DFT results

With DFT-HSE06, we obtain for interstitial tantalum in ordered In0.25Al0.75P (P-43m) (ordered alloy) a shortest Ta–P bond length, q = +4 of 2.36 Å, a shortest Ta–Al bond length, q = +2 of 2.65 Å, a shortest Ta–Al bond length, q = +1 of 2.59 Å, a shortest Ta–Al bond length, q = 0 of 2.60 Å and a shortest Ta–Al bond length, q = -1 of 2.57 Å.